We ran r²SCAN on CuBe3BS5 (C222_1) and found that its net moment is 0.00 μB per atom.